First-principles data

Within PBEsol, nickel incorporated on the copper sublattice in Hf4CuGaC2 (#187) (1 of 4 replaced) is found to have a ΔE_sub of -0.42 eV.
Within PBEsol, YAuSi (#62) is found to have an electronic density of states near the Fermi level (within about 0.4 eV) of 0.417 states/eV per atom, a G_VRH of 56.14 GPa, a VRH Young's modulus of 144.6 GPa, a Voigt-Reuss-Hill Poisson ratio ν_VRH of 0.288, a longitudinal sound speed in the polycrystalline material of 4.552 km s⁻¹ and a transverse sound velocity v_t of the polycrystalline aggregate of 2.485 km s⁻¹.
ordered Cu2Zn0.5Cd0.5GeSSe3 (#8) was studied in HSE06, where its formation energy from the elements equals -0.49 eV/atom.
Within r2SCAN+D3(BJ), Bi substituting for Te (site 1 of 2) in Pt4S3Se3Te2 (P1) (1 in 4) is found to have a ΔE_sub of 0.32 eV.
Within PBEsol, nitrogen incorporated on the oxygen sublattice (site 2 of 4) in Ba2CoSi2O7 (#15) (1 of 28 replaced) is found to have a theoretical energy gap between occupied and unoccupied states of 0.045 eV.
Selenium incorporated on the antimony sublattice (next to 1 Ga and 3 In) in InGa2AsSb2 (#156) (1 of 8 replaced) was studied in LDA, where its ΔE_sub equals -0.63 eV.
Ba2Pt5Au5 (#47) was studied in rev-vdW-DF2, where its electronic density of states near the Fermi level (within about 0.4 eV) equals 0.497 states/eV per atom.
Within PBEsol, a film with its surfaces parallel to the (0001) planes of Rh2Ni3 (~10 Å slab cut parallel to {111} of the cubic parent structure, with Cu occupying the outermost Ni sites) is found to have a magnetization M of 0.31 μB per atom.
The (11-20) surface of CoAg3Al3 (R3m) (7.1 Å film) was studied in EAM (force field), where its surface energy equals 1.15 J/m².
a (100)-oriented ordered Mg0.5Cd0.5S0.5Se0.5 surface (#31) (10.4 Å slab) was studied in BLYP, where its conduction band minimum below the vacuum level equals 3.65 eV.
Within rMS-RPBEl, Y5ScAs3Te3 (#8) (remark: doubtful: it includes the strain energy of another functional's geometry) is found to have an enthalpy of mixing ΔH_mix from the R-3m end members Sc2AsTe and Y2AsTe of 6.584 meV per atom.
Within r2SCAN, Hf2FeSi2 (#12) is found to have a cell parameter a of 9.716 Å, a lattice parameter b of 3.879 Å and a cell parameter along the c axis of 9.332 Å.
Within PBEsol, HfTiCrSi2 (#65) is found to have a D_calc of 7.529 g cm⁻³, an average nearest-neighbor distance ⟨d_NN⟩ of 2.463 Å, a cell parameter a of 8.798 Å, a lattice parameter b of 9.124 Å, a cell parameter along the c axis of 3.676 Å and an average distance d_avg from Hf to the 15 nearest atoms of 2.954 Å.
Within r2SCAN, AgAuInAlTe4 (#5) is found to have a theoretical energy band gap of 0.25 eV.
Within AM05, the (110) surface of Sc5PdNi4 (P4/mmm) (4.5 Å film) is found to have an electronic density of states near the Fermi level (within about 0.2 eV) of 0.728 states/eV per atom.
Cd substituting for Ga (site 2 of 2) in VFe4Ga3 (I4/mmm) (1 in 15) was studied in r2SCAN (remark: doubtful: it includes the strain energy of another functional's geometry), where its ΔE_sub equals 1.37 eV.